{"formula": "zincblende GaP", "sg": "#216", "case": "As-on-Ga substitution, charge -1, spin 1/2, about C3v symmetry, nucleus: P with 4 Ga at 2.35 to 2.36 Å, 5.39 Å from the atom with the most spin, mean of 3 alike", "xc": "r2SCAN on HSE06 geometries", "remark": "the isotropic part lacks core polarization", "isotropic ³¹P hyperfine coupling constant [MHz]": 52.2, "axial hyperfine parameter b of phosphorus-31 (with A∥ = a + 2b) [MHz]": 2.98}